Q: What does r2SCAN+D4 give for the neutral point defect Oᵢ in monoclinic ordered Cd₀.₅Zn₀.₅Se₀.₂₅Te₀.₇₅ (Pm, monoclinic) (relative to the pure elements, supercell of 32 atoms)?
A: The formation energy is -0.36 eV.

Task: estimate the HSE06 result for the point defect Ge_Pb (site 1 of 3) in trigonal MgPb₃Sn₂S₆ (P3m1, trigonal) (1 out of 9).
Answer: calculated widest gap near the Fermi level 0.623 eV and calculated gap between filled and empty levels 0.623 eV

Q: What does HSE06 give for a (010) slab of monoclinic In₂AlAs₂Sb (Cm, monoclinic) (8.6 Å slab)?
A: The electron affinity is 3.67 eV.

Q: What does vdW-DF2 give for the neutral point defect V_Rh in tetragonal RhPd₂Cu₉ (P4/mmm, tetragonal) (48-atom simulation cell)?
A: The density of states within about 0.4 eV of the Fermi level is 0.485 states/eV per atom.

Task: estimate the HSE06 result for a (001) slab of tetragonal TaNi (P4/nmm, tetragonal) (5.8 Å slab).
Answer: calculated band gap 0.00 eV

Q: What does MGGAC give for orthorhombic Zr₃N₂ (Immm, orthorhombic)?
A: The density of states within about 0.4 eV of the Fermi level is 0.412 states/eV per atom.

Q: What does HSE06+D3(BJ) give for As substituting for Se (site 3 of 4) in Ga8Te3Se4S (P1) (1 in 8) (remark: doubtful: the cell isn't fully relaxed)?
A: The calculated widest gap near the Fermi level is 0.850 eV, the calculated gap between filled and empty levels is 0.000 eV, the net spin moment of the cell is 0.500 μB and the largest spin moment on one atom is 0.114 μB.

Task: estimate the SevenNet-0 (machine-learned potential) result for the neutral point defect V_Ag in tetragonal Y₃Au₂Ag (P4/mmm, tetragonal) (relative to the pure elements, supercell of 24 atoms).
Answer: formation energy 0.82 eV

Q: What does r²SCAN give for tetragonal ordered Sc₃In₀.₅Ga₀.₅ (P4/mmm, tetragonal)?
A: The density of states within about 0.4 eV of the Fermi level is 1.361 states/eV per atom.

Q: What does LDA give for a neutral Ag-on-Ir antisite in MgIrAgIn (F-43m) (32-atom cell, from the pure elements) (remark: doubtful: it includes the strain energy of another functional's geometry)?
A: The formation energy is -0.04 eV.

Task: estimate the PBEsol result for rhombohedral SnSi₃CGe₃ (R3m, rhombohedral).
Answer: volume 19.8 Å³/atom

Q: What does PBEsol+DMFT give for the neutral point defect V_Cr in orthorhombic Ti₃CrN₄ (Pmmm, orthorhombic) (32-atom simulation cell)?
A: The largest lasting moment of a d shell in the paramagnet is 1.784 μB and the largest instantaneous moment of a d shell is 2.388 μB.

Task: estimate the PBEsol result for trigonal RuAgCu₂ (P3m1, trigonal).
Answer: elastic constant C12 182.3 GPa, elastic constant C13 109.3 GPa, elastic constant C33 281.9 GPa, elastic constant C44 44.79 GPa, largest spin moment on one atom 0.247 μB and Poisson's ratio (Hill average) 0.358

Task: estimate the r²SCAN result for a (100)-oriented slab of Co₃Pt₄Ni₂ (about 8 Å thick, orientation given in the ordered crystal's axes, with palladium in place of the outermost platinum).
Answer: density of states within about 0.2 eV of the Fermi level 0.859 states/eV per atom, spin polarisation near the Fermi level -63.25 % and largest spin moment on one atom 2.180 μB

Q: What does HSE06+D3(BJ) give for the point defect Ga_Sn in hexagonal SnSSe (P6₃mc, hexagonal) (1 out of 8)?
A: The calculated gap between filled and empty levels is 0.000 eV.

Q: What does r²SCAN give for hexagonal Y₃Pd₃Ag₂ (P6₃/mcm, hexagonal)?
A: The lowest optical phonon at the zone centre (negative if imaginary) is 33.67 cm⁻¹.

Q: What does WC give for a neutral P-on-Ga antisite (next to 2 As and 2 P) in Ga3Al4P2As5 (I-4m2) (28-atom cell, from the pure elements) (remark: doubtful: it includes the strain energy of another functional's geometry)?
A: The formation energy is 2.29 eV.

Task: estimate the TASK result for trigonal Ta₂WN₃ (P31m, trigonal) (remark: doubtful: the cell's symmetry or starting geometry may have kept it from a lower structure).
Answer: density of states within about 0.4 eV of the Fermi level 0.456 states/eV per atom

Q: What does WC give for a (010) slab of orthorhombic MgZn₂S₃ (Imm2, orthorhombic) (11.6 Å slab) (remark: doubtful: it includes the strain energy of another functional's geometry)?
A: The surface energy is 0.50 J/m2.

Q: What does r2SCAN+SOC give for a (001) slab of tetragonal BaPt₄Si₄ (I4/m, tetragonal) (4.6 Å slab)?
A: The work function is 4.87 eV.

Q: What does PBEsol give for orthorhombic TiRu₄Ge₃ (Pmmm, orthorhombic)?
A: The bulk modulus is 242 GPa.

Task: estimate the MACE-MPA-0 (machine-learned potential) result for Mn substituting for Nb in NbPt (P4/mmm) (1 in 16).
Answer: substitution energy 0.57 eV

Task: estimate the r²SCAN result for a (100) slab of orthorhombic YB (Cmcm, orthorhombic) (5.3 Å slab).
Answer: surface energy 1.74 J/m2

Task: estimate the r²SCAN result for the point defect C_N (next to 6 In) in cubic YIn₃N₄ (Pm3̄m, cubic) (C doping level: 25%).
Answer: density of states within about 0.4 eV of the Fermi level 0.362 states/eV per atom